binary-encounter-Bethe (BEB) theory on Hartree-Fock orbitals with an ωB97M-V threshold gives gaseous Hf(allyl)(NMe2)3 (name: (allyl)tris(dimethylamido)hafnium) (remark: not checked against measurements) an electron-impact ionization rate coefficient (Maxwellian electrons, kT = 2 eV) of 1.5e-15 m³/s, an electron-impact ionization rate coefficient (Maxwellian electrons, kT = 3 eV) of 9e-15 m³/s, an electron-impact ionization rate coefficient (Maxwellian electrons, kT = 5 eV) of 5e-14 m³/s and an electron-impact ionization rate coefficient (Maxwellian electrons, kT = 10 eV) of 2.4e-13 m³/s. binary-encounter-Bethe (BEB) theory on G0W0 levels//ωB97X-D3(BJ) gives gaseous SnCl2(NH2)2 (name: diamidodichlorotin) (remark: not checked against measurements) an electron-impact ionization rate coefficient (Maxwellian electrons, kT = 2 eV) of 3.2e-16 m³/s, an electron-impact ionization rate coefficient (Maxwellian electrons, kT = 3 eV) of 3e-15 m³/s, an electron-impact ionization rate coefficient (Maxwellian electrons, kT = 5 eV) of 2.1e-14 m³/s and an electron-impact ionization rate coefficient (Maxwellian electrons, kT = 10 eV) of 1.1e-13 m³/s. binary-encounter-Bethe (BEB) theory on G0W0 levels//ωB97X-D3(BJ) predicts that gaseous TiPhCl3 (name: trichloro(phenyl)titanium) (remark: not checked against measurements) has an electron-impact ionization rate coefficient (Maxwellian electrons, kT = 2 eV) of 6.5e-16 m³/s, an electron-impact ionization rate coefficient (Maxwellian electrons, kT = 3 eV) of 5.6e-15 m³/s, an electron-impact ionization rate coefficient (Maxwellian electrons, kT = 5 eV) of 3.7e-14 m³/s and an electron-impact ionization rate coefficient (Maxwellian electrons, kT = 10 eV) of 1.9e-13 m³/s. binary-encounter-Bethe (BEB) theory on G0W0 levels//ωB97X-D3(BJ) predicts that gaseous SnMe3(OPh) (name: trimethyl(phenoxo)tin) (remark: not checked against measurements) has an electron-impact ionization rate coefficient (Maxwellian electrons, kT = 2 eV) of 1.1e-15 m³/s, an electron-impact ionization rate coefficient (Maxwellian electrons, kT = 3 eV) of 7.4e-15 m³/s, an electron-impact ionization rate coefficient (Maxwellian electrons, kT = 5 eV) of 4.4e-14 m³/s and an electron-impact ionization rate coefficient (Maxwellian electrons, kT = 10 eV) of 2.1e-13 m³/s. binary-encounter-Bethe (BEB) theory on G0W0 levels//ωB97X-D3(BJ) predicts that gaseous Si(SiH3)2 (name: bis(silyl)silicon) (remark: not checked against measurements) has an electron-impact ionization rate coefficient (Maxwellian electrons, kT = 2 eV) of 7.4e-16 m³/s, an electron-impact ionization rate coefficient (Maxwellian electrons, kT = 3 eV) of 5.1e-15 m³/s, an electron-impact ionization rate coefficient (Maxwellian electrons, kT = 5 eV) of 2.8e-14 m³/s and an electron-impact ionization rate coefficient (Maxwellian electrons, kT = 10 eV) of 1.2e-13 m³/s. binary-encounter-Bethe (BEB) theory on G0W0 levels//ωB97X-D3(BJ) predicts that gaseous SnH3(NMe2) (name: (dimethylamido)trihydridotin) (remark: not checked against measurements) has an electron-impact ionization rate coefficient (Maxwellian electrons, kT = 2 eV) of 4.7e-16 m³/s, an electron-impact ionization rate coefficient (Maxwellian electrons, kT = 3 eV) of 3.4e-15 m³/s, an electron-impact ionization rate coefficient (Maxwellian electrons, kT = 5 eV) of 2.1e-14 m³/s and an electron-impact ionization rate coefficient (Maxwellian electrons, kT = 10 eV) of 1e-13 m³/s. binary-encounter-Bethe (BEB) theory on G0W0 levels//ωB97X-D3(BJ) gives gaseous AlH(vinyl) (name: hydrido(vinyl)aluminium) (remark: not checked against measurements) an electron-impact ionization rate coefficient (Maxwellian electrons, kT = 2 eV) of 6.1e-16 m³/s, an electron-impact ionization rate coefficient (Maxwellian electrons, kT = 3 eV) of 3.7e-15 m³/s, an electron-impact ionization rate coefficient (Maxwellian electrons, kT = 5 eV) of 1.9e-14 m³/s and an electron-impact ionization rate coefficient (Maxwellian electrons, kT = 10 eV) of 8.1e-14 m³/s. binary-encounter-Bethe (BEB) theory on G0W0 levels//ωB97X-D3(BJ) gives gaseous Htriaz (name: 1,3-diisopropyltriazene) (remark: not checked against measurements) an electron-impact ionization rate coefficient (Maxwellian electrons, kT = 2 eV) of 5.5e-16 m³/s, an electron-impact ionization rate coefficient (Maxwellian electrons, kT = 3 eV) of 4.4e-15 m³/s, an electron-impact ionization rate coefficient (Maxwellian electrons, kT = 5 eV) of 2.9e-14 m³/s and an electron-impact ionization rate coefficient (Maxwellian electrons, kT = 10 eV) of 1.6e-13 m³/s. binary-encounter-Bethe (BEB) theory on G0W0 levels//ωB97X-D3(BJ) predicts that gaseous TaCl(NH2) (name: amidochlorotantalum) (remark: not checked against measurements; a ground state's spin is unsure; spin-contaminated) has an electron-impact ionization rate coefficient (Maxwellian electrons, kT = 2 eV) of 1.3e-15 m³/s, an electron-impact ionization rate coefficient (Maxwellian electrons, kT = 3 eV) of 6.6e-15 m³/s, an electron-impact ionization rate coefficient (Maxwellian electrons, kT = 5 eV) of 3e-14 m³/s and an electron-impact ionization rate coefficient (Maxwellian electrons, kT = 10 eV) of 1.2e-13 m³/s. binary-encounter-Bethe (BEB) theory on G0W0 levels//ωB97X-D3(BJ) gives gaseous Zn(OSiH3) (name: (siloxo)zinc) (remark: not checked against measurements) an electron-impact ionization rate coefficient (Maxwellian electrons, kT = 2 eV) of 2.8e-16 m³/s, an electron-impact ionization rate coefficient (Maxwellian electrons, kT = 3 eV) of 2.1e-15 m³/s, an electron-impact ionization rate coefficient (Maxwellian electrons, kT = 5 eV) of 1.3e-14 m³/s and an electron-impact ionization rate coefficient (Maxwellian electrons, kT = 10 eV) of 6.4e-14 m³/s. binary-encounter-Bethe (BEB) theory on G0W0 levels//ωB97X-D3(BJ) predicts that gaseous TiCl4(CO) (name: carbonyltetrachlorotitanium) (remark: not checked against measurements) has an electron-impact ionization rate coefficient (Maxwellian electrons, kT = 2 eV) of 2.9e-16 m³/s, an electron-impact ionization rate coefficient (Maxwellian electrons, kT = 3 eV) of 3.1e-15 m³/s, an electron-impact ionization rate coefficient (Maxwellian electrons, kT = 5 eV) of 2.3e-14 m³/s and an electron-impact ionization rate coefficient (Maxwellian electrons, kT = 10 eV) of 1.3e-13 m³/s. binary-encounter-Bethe (BEB) theory on G0W0 levels//ωB97X-D3(BJ) predicts that gaseous HfCpMe (name: (cyclopentadienyl)(methyl)hafnium) (remark: not checked against measurements; spin-contaminated) has an electron-impact ionization rate coefficient (Maxwellian electrons, kT = 2 eV) of 2.7e-15 m³/s, an electron-impact ionization rate coefficient (Maxwellian electrons, kT = 3 eV) of 1.2e-14 m³/s, an electron-impact ionization rate coefficient (Maxwellian electrons, kT = 5 eV) of 5.1e-14 m³/s and an electron-impact ionization rate coefficient (Maxwellian electrons, kT = 10 eV) of 2e-13 m³/s. binary-encounter-Bethe (BEB) theory on G0W0 levels//ωB97X-D3(BJ) gives gaseous ZnHF (name: fluorohydridozinc) (remark: not checked against measurements) an electron-impact ionization rate coefficient (Maxwellian electrons, kT = 2 eV) of 3.9e-17 m³/s, an electron-impact ionization rate coefficient (Maxwellian electrons, kT = 3 eV) of 4.7e-16 m³/s, an electron-impact ionization rate coefficient (Maxwellian electrons, kT = 5 eV) of 4e-15 m³/s and an electron-impact ionization rate coefficient (Maxwellian electrons, kT = 10 eV) of 2.5e-14 m³/s. binary-encounter-Bethe (BEB) theory on G0W0 levels//ωB97X-D3(BJ) gives gaseous BMe2(OAc) (name: (acetato)dimethylborane) (remark: not checked against measurements) an electron-impact ionization rate coefficient (Maxwellian electrons, kT = 2 eV) of 1.9e-16 m³/s, an electron-impact ionization rate coefficient (Maxwellian electrons, kT = 3 eV) of 2e-15 m³/s, an electron-impact ionization rate coefficient (Maxwellian electrons, kT = 5 eV) of 1.6e-14 m³/s and an electron-impact ionization rate coefficient (Maxwellian electrons, kT = 10 eV) of 9.6e-14 m³/s. binary-encounter-Bethe (BEB) theory on G0W0 levels//ωB97X-D3(BJ) predicts that gaseous POF2 (name: difluorooxophosphorus) (remark: not checked against measurements) has an electron-impact ionization rate coefficient (Maxwellian electrons, kT = 2 eV) of 3.5e-17 m³/s, an electron-impact ionization rate coefficient (Maxwellian electrons, kT = 3 eV) of 4.4e-16 m³/s, an electron-impact ionization rate coefficient (Maxwellian electrons, kT = 5 eV) of 4.1e-15 m³/s and an electron-impact ionization rate coefficient (Maxwellian electrons, kT = 10 eV) of 2.9e-14 m³/s. binary-encounter-Bethe (BEB) theory on G0W0 levels//ωB97X-D3(BJ) gives gaseous HfCpF (name: (cyclopentadienyl)fluorohafnium) (remark: not checked against measurements; spin-contaminated) an electron-impact ionization rate coefficient (Maxwellian electrons, kT = 2 eV) of 1.9e-15 m³/s, an electron-impact ionization rate coefficient (Maxwellian electrons, kT = 3 eV) of 9e-15 m³/s, an electron-impact ionization rate coefficient (Maxwellian electrons, kT = 5 eV) of 3.8e-14 m³/s and an electron-impact ionization rate coefficient (Maxwellian electrons, kT = 10 eV) of 1.5e-13 m³/s. binary-encounter-Bethe (BEB) theory on G0W0 levels//ωB97X-D3(BJ) predicts that gaseous TaO2Br (name: bromodioxotantalum) (remark: not checked against measurements) has an electron-impact ionization rate coefficient (Maxwellian electrons, kT = 2 eV) of 2.4e-16 m³/s, an electron-impact ionization rate coefficient (Maxwellian electrons, kT = 3 eV) of 2.2e-15 m³/s, an electron-impact ionization rate coefficient (Maxwellian electrons, kT = 5 eV) of 1.6e-14 m³/s and an electron-impact ionization rate coefficient (Maxwellian electrons, kT = 10 eV) of 8.2e-14 m³/s. binary-encounter-Bethe (BEB) theory on G0W0 levels//ωB97X-D3(BJ) gives gaseous Nb(NtBu)(NEt2) (name: (tert-butylimido)(diethylamido)niobium) (remark: not checked against measurements; a ground state's spin is unsure) an electron-impact ionization rate coefficient (Maxwellian electrons, kT = 2 eV) of 2.4e-15 m³/s, an electron-impact ionization rate coefficient (Maxwellian electrons, kT = 3 eV) of 1.3e-14 m³/s, an electron-impact ionization rate coefficient (Maxwellian electrons, kT = 5 eV) of 6.4e-14 m³/s and an electron-impact ionization rate coefficient (Maxwellian electrons, kT = 10 eV) of 2.8e-13 m³/s. binary-encounter-Bethe (BEB) theory on Hartree-Fock orbitals with an ωB97M-V threshold predicts that gaseous WH (name: tungsten monohydride) (remark: not checked against measurements; its ionization threshold is unsure) has an electron-impact ionization rate coefficient (Maxwellian electrons, kT = 2 eV) of 8.7e-16 m³/s, an electron-impact ionization rate coefficient (Maxwellian electrons, kT = 3 eV) of 4.8e-15 m³/s and an electron-impact ionization rate coefficient (Maxwellian electrons, kT = 5 eV) of 2.2e-14 m³/s. binary-encounter-Bethe (BEB) theory on G0W0 levels//ωB97X-D3(BJ) predicts that gaseous Mo(NtBu)F (name: (tert-butylimido)fluoromolybdenum) (remark: not checked against measurements) has an electron-impact ionization rate coefficient (Maxwellian electrons, kT = 2 eV) of 6.5e-16 m³/s, an electron-impact ionization rate coefficient (Maxwellian electrons, kT = 3 eV) of 4.7e-15 m³/s, an electron-impact ionization rate coefficient (Maxwellian electrons, kT = 5 eV) of 2.8e-14 m³/s and an electron-impact ionization rate coefficient (Maxwellian electrons, kT = 10 eV) of 1.4e-13 m³/s. binary-encounter-Bethe (BEB) theory on G0W0 levels//ωB97X-D3(BJ) gives gaseous La(NH2)(OiPr)2 (name: amidodiisopropoxolanthanum) (remark: not checked against measurements) an electron-impact ionization rate coefficient (Maxwellian electrons, kT = 2 eV) of 1e-15 m³/s, an electron-impact ionization rate coefficient (Maxwellian electrons, kT = 3 eV) of 7.4e-15 m³/s, an electron-impact ionization rate coefficient (Maxwellian electrons, kT = 5 eV) of 4.5e-14 m³/s and an electron-impact ionization rate coefficient (Maxwellian electrons, kT = 10 eV) of 2.2e-13 m³/s. binary-encounter-Bethe (BEB) theory on G0W0 levels//ωB97X-D3(BJ) gives gaseous InCl3 (name: indium trichloride) (remark: not checked against measurements) an electron-impact ionization rate coefficient (Maxwellian electrons, kT = 2 eV) of 2.2e-16 m³/s, an electron-impact ionization rate coefficient (Maxwellian electrons, kT = 3 eV) of 2.3e-15 m³/s, an electron-impact ionization rate coefficient (Maxwellian electrons, kT = 5 eV) of 1.7e-14 m³/s and an electron-impact ionization rate coefficient (Maxwellian electrons, kT = 10 eV) of 9.4e-14 m³/s. binary-encounter-Bethe (BEB) theory on G0W0 levels//ωB97X-D3(BJ) gives gaseous V(NMe2)2 (name: bis(dimethylamido)vanadium) (remark: not checked against measurements) an electron-impact ionization rate coefficient (Maxwellian electrons, kT = 2 eV) of 1.5e-15 m³/s, an electron-impact ionization rate coefficient (Maxwellian electrons, kT = 3 eV) of 8e-15 m³/s, an electron-impact ionization rate coefficient (Maxwellian electrons, kT = 5 eV) of 3.9e-14 m³/s and an electron-impact ionization rate coefficient (Maxwellian electrons, kT = 10 eV) of 1.7e-13 m³/s. binary-encounter-Bethe (BEB) theory on G0W0 levels//ωB97X-D3(BJ) predicts that gaseous SnCl4(PH3) (name: tetrachloro(phosphine)tin) (remark: not checked against measurements) has an electron-impact ionization rate coefficient (Maxwellian electrons, kT = 2 eV) of 4.3e-16 m³/s, an electron-impact ionization rate coefficient (Maxwellian electrons, kT = 3 eV) of 4.2e-15 m³/s, an electron-impact ionization rate coefficient (Maxwellian electrons, kT = 5 eV) of 3e-14 m³/s and an electron-impact ionization rate coefficient (Maxwellian electrons, kT = 10 eV) of 1.6e-13 m³/s.